DFT results

Within r2SCAN+rVV10, a surface Ga atom (bonded to 3 O, and to Cl of the adsorbate; 1.9 Å below the adsorbate-free surface's top heavy atom) beside reacted SiH2Cl2 (split into ClH2Si (on O and Zn) and Cl (on Ga)) on clean amorphous InGaZnO4 (surface concentration Γ = 0.86 nm⁻²) (remark: one small patch, and a learned potential made the glass; other products may be lower) is found to have a distance from Ga to its nearest bonded O neighbour of 1.81 angstrom, a longest Ga–O bond of 1.88 angstrom and a substrate–adsorbate bond distance d(Ga–Cl) of 2.14 angstrom.
the Ti⁺ + NH2 + 2e⁻ product channel in the electron ionization of gas-phase Ti(NH2) was studied in PBE0-D3(BJ)//ωB97X-D3(BJ) (remark: not checked against measurements), where its thermodynamic energy threshold E_thr at 0 K equals 10.05 eV.
Within HSE06-D3(BJ)//r2SCAN+rVV10 with a ωB97M-V cluster correction, the reaction SiH3CH3(g) → SiH3* + CH3* (dissociative adsorption) at two bonded surface atoms (bare Si and bare Si) on otherwise hydrogen-covered silicon (110) surface (lateral cell area of 1.25 nm²) (remark: r2SCAN+rVV10 missed its lab check on barriers) is found to have an activation barrier from the adsorbed state of 1.40 eV, a transition-state energy relative to the separated reactants of 0.83 eV, a reverse barrier of 3.20 eV and an overall reaction barrier, maximum energy rise from any state to a subsequent state of 1.40 eV.
The reaction O-AlMe(OiPr)* → O-AlMe(OH)* + MeCH=CH2 (alkene elimination; following O-H* + AlMe2(OiPr) → O-AlMe(OiPr)* + CH4; the grafted Al is bonded to one O and one OH of the surface) on α-cristobalite SiO2(101) with 4.9 single Si-OH groups per nm² (lateral cell area of 1.63 nm²) was studied in r2SCAN+rVV10, where its R_O–H (product, shorter of two bonds formed) equals 0.96 angstrom and its length of the longer of the two newly formed O–H bonds in the product equals 0.96 angstrom.
Within RPBE//rev-vdW-DF2, the surface reaction Zn(C2H5)F_ads → ZnF_ads + C2H5_ads over Mo(110) is found to have a barrier height from the adsorbed reactant to the transition state of 0.06 eV and an ETS relative to the gas-phase reactant of -0.48 eV.
Within r2SCAN+rVV10, the reaction Mo(MeCp)(CO)2(NO) → Mo(MeCp)(CO)(NO)* + CO (Mo(MeCp)(CO)2(NO) = dicarbonyl(methylcyclopentadienyl)(nitrosyl)molybdenum) on Cu2O(100) with 5.6 bridging OH per nm² (a model of copper's native oxide) (1.43 nm² cell) is found to have a dTS(Mo–O) of the bond formed in the reaction of 2.38 angstrom, a dTS(Mo–C) of the bond cleaved in the reaction of 2.60 angstrom and a lower limit on the imaginary-mode wavenumber at the TS of 98 1/cm.
Within transition-state theory on PBEsol with r2SCAN+rVV10's prefactor, a silver adatom on copper (100) (remark: the same calculation in r2SCAN+rVV10 missed its lab check on barriers) is found to have an adatom hop rate per path along the easy diffusion direction at 25 °C of 44000 s⁻¹, an adatom hop rate per path along the easy diffusion direction at 100 °C of 1.6e+06 s⁻¹, an adatom hop rate per path along the easy diffusion direction at 250 °C of 9.2e+07 s⁻¹ and an adatom hop rate per path along the easy diffusion direction at 400 °C of 8.8e+08 s⁻¹.
One impact of a neutral 15 eV Ar atom on fluorinated m-HfO2(-111) slab with F coverage of 18.3 nm⁻² (incident along the normal, on a line that passes 1.14 Å from F 1.0 Å above the top and 1.30 Å from Hf 0.5 Å below the top, slab at 0 K) was studied in r2SCAN molecular dynamics (remark: the total energy wasn't well conserved; one trajectory, not a mean), where its maximum E_recoil over all O atoms of the slab equals 0.89 eV, its maximum E_recoil over all Hf atoms of the slab equals 1.04 eV and its maximum E_recoil over all F atoms of the slab equals 3.40 eV.
Off-center O on the Si site in NiSi in Pnma, No. 62 was studied in r²SCAN, where its relaxation volume in a 192-site supercell equals -0.6 Å^3, its nearest defect atom–Si distance equals 1.71 angstrom, its off-centre displacement of the O defect atom from its site equals 0.81 angstrom and its Bader charge on the O point-defect atom equals -1.35 e.
Ni on the Si site (Ni_{Si}) in 4H-SiC (4H polytype, charge +1, spin 1/2, on the hexagonal site of Si, about Cs symmetry, nucleus: Si with 4 C at 1.87 to 1.89 Å, 3.13 Å from the atom with the most spin, mean of 2 alike) was studied in DD-PBE0 on HSE06 geometries (remark: the isotropic part lacks core polarization), where its isotropic HFCC of ²⁹Si equals -12.5 MHz and its axial spin-dipolar term b of the ²⁹Si A-tensor (A∥ = a_iso + 2b) equals -2.14 MHz.
Within HSE06 on r2SCAN+rVV10 geometries, a free-standing (0001) film of 9 cation layers cut from layered hexagonal (P63/mmc) AlN (indexed with a = 3.3 Å, b = 3.3 Å, c = 4.1 Å, no adsorbates) (remark: not checked against measurements) is found to have a surface formation energy (mean of both faces) of 0.88 J/m2, an E_rel (ref. bulk WZ, P63mc) of 342.5 meV per cation, an energy of the crystal that it was cut from relative to the bulk wurtzite (P63mc) phase of 227.8 meV per cation and a size of the vacuum-level shift from one face to the other of 0.00 eV.
a free-standing (-101) film of 8 cation layers cut from monoclinic (P21/c) Hf0.5Zr0.5O2 (Hf and Zr in alternate planes, at +1.5% biaxial strain, bare) was studied in r2SCAN+rVV10 (remark: the same calculation in HSE06 missed its lab check; the k-mesh can miss a band edge), where its average bulk-referenced IP of the two surfaces equals 6.61 eV.
The initial uptake of bis(cyclopentadienyl)cobalt with no inhibitor on bare Ru(0001) versus methylated amorphous SiO2 (a model of SiOCH), with 2.8 Si-CH3 and 1.4 OH per nm² (precursor at 10 Pa) was studied in transition-state theory on rev-vdW-DF2//r2SCAN+rVV10 (no better than guessing on published processes) (remark: this method missed its lab check on sticking probabilities; first steps on ideal surfaces, not a film's selectivity; one patch of a glass that a learned potential made; the slab may have a lower form; this approach missed its lab check on selectivity; uptake on Ru(0001) may be too high), where its log10 uptake rate on Ru(0001) minus log10 uptake rate on SiOCH at 150 °C equals 15.3, its log10 uptake rate on Ru(0001) minus log10 uptake rate on SiOCH at 250 °C equals 12.3 and its log10 uptake rate on Ru(0001) minus log10 uptake rate on SiOCH at 350 °C equals 10.3.
gaseous Mo(C4H6)(CO) (name: (butadiene)(carbonyl)molybdenum) was studied in ωB97M-V without VV10//ωB97X-D3(BJ) (remark: not checked against measurements), where its mean static electronic polarizability ⟨α⟩ equals 15.5 Å^3.
Bis(ethylbenzene)molybdenum adsorbed on a full inhibitor layer of aniline (bound by aniline → C6H6N* + ½ H2; 4.5 per nm²), less one molecule per cell, on pristine (100) surface of TiN (slab cell with a surface area of 1.78 nm²) was studied in transition-state theory on r2SCAN+rVV10 (remark: not checked against measurements; a structure isn't fully relaxed; with estimated vibrations), where its activation energy of non-dissociative desorption at 250 °C (Arrhenius) equals 0.70 eV, its log10(ν_des / s⁻¹) for desorption of the intact molecule at 250 °C equals 18.4, its log10 of the molecular desorption rate constant in s⁻¹ at 150 °C equals 10.1, its log10 of the molecular desorption rate constant in s⁻¹ at 250 °C equals 11.7 and its log10 of the molecular desorption rate constant in s⁻¹ at 350 °C equals 12.8.
An O atom (bonded to 2 In and 2 Zn at 1.99 to 2.17 Å) in a-InGaZnO (In:Ga:Zn = 1:1:4) (sample 4, generated by quenching, no defect introduced) was studied in LAK on r2SCAN geometries (remark: such values missed their lab check; a learned potential made the glass), where its ¹⁷O quadrupole coupling constant (C_Q) equals 2.32 MHz.
Within r2SCAN+rVV10, hydroxylated α-Al2O3(1-102) with 4.1 terminal OH and 4.1 bridging OH per nm², with HF adsorbed (coverage 0.82 per nm², reacted: split into F (on Al) and H (on O), 1 F-H bond opened) is found to have a nonlocal correlation contribution to the adsorption energy (dispersion) of -0.12 eV.
inward migration of atomic sulfur at the (111) surface of iridium (1.7 S atoms per nm², from the lowest-energy adsorption site to the lowest-energy subsurface site at depth ≤ 2.15 Å) was studied in r2SCAN+rVV10 + harmonic transition-state theory on rescaled rev-vdW-DF2 geometries and vibrations (remark: not checked against measurements), where its log10 of the rate coefficient in 1/s at 200 °C equals -34.0, its log10 of the rate coefficient in 1/s at 300 °C equals -25.8 and its log10 of the rate coefficient in 1/s at 400 °C equals -20.1.
Within transition-state theory on r2SCAN+rVV10, the reaction Ru(tmm)(CO)3 → Ru(tmm)(CO)2* + CO* (Ru(tmm)(CO)3 = tricarbonyl(trimethylenemethane)ruthenium) at a full inhibitor layer of N,N-dimethylaniline (bound by PhNMe2 → C8H10N* + ½ H2; 1.9 per nm²), less one molecule per cell, on bare Ru(0001) (1.57 nm² cell, gas at 10 Pa) (remark: not checked against measurements; with estimated vibrations) is found to have a log10 kr (reverse reaction, kr in s⁻¹) at 250 °C of 11.0 and a log10 of the reactive uptake coefficient at 250 °C of 0.0.
Within r²SCAN, antipolar orthorhombic (Pbca) HfO2 with Y on 12.5% of the cation sites, Si on 6.25% of the cation sites and compensating vacancies on 3.12% of the O sites (stress-free, one quasi-random Hf26Y4Si2O62 cell) (remark: not checked against measurements; the polar phase is strongly distorted) is found to have an energy relative to the polar orthorhombic Pca2_1 phase of 4.8 meV per formula unit.
Within harmonic transition-state theory on RPBE//rev-vdW-DF2, the elementary step SiF3N(CH3)2* → SiF2N(CH3)2* + F* on Si-terminated MoSi2(10-11) (hexagonal phase) (remark: the reactant is unbound in this method, so this means little) is found to have a decadic logarithm of the forward rate coefficient in s⁻¹ at 200 °C of -4.9, a decadic logarithm of the forward rate coefficient in s⁻¹ at 300 °C of -2.2 and a decadic logarithm of the forward rate coefficient in s⁻¹ at 400 °C of -0.3.
Within PBE0-D3(BJ)//ωB97X-D3(BJ), the gas-phase dissociative ionization e⁻ + ZnMe(CF3) → Zn(CF3)⁺ + CH3 + 2 e⁻ (remark: not checked against measurements) is found to have a thermodynamic energy threshold E_thr at 0 K of 11.21 eV.
Within r2SCAN + one-dimensional multiphonon theory with HSE06 coupling, a C interstitial (C_{i}) in β-Si3N4 (net spin moment: 1 μB for charge -3, 0 μB for charge -4, metastable defect configuration for charge -3) (remark: one charge is never the lowest (negative U); the same atoms are lower as another defect; an unsure charge correction; from an extrapolated curve; other routes probably dominate; such values missed their lab check badly, and real capture can be far faster) is found to have a σp (direct multiphonon, 300 K, q = -4) of 1.2e-20 cm².
H_i near the a-HfO2/a-InGa3Zn2O8 interface (distance to interface 2 = 6.0 Å, in a-HfO2, CN(O) = 1 at q = +1, CN(Hf) = 2 at q = -1) was studied in r²SCAN (remark: one site in one model; a metastable level in HSE06; the same calculation in HSE06 missed its lab check), where its (0/-1) charge transition level above the VBM of amorphous InGa3Zn2O8 equals 0.93 eV.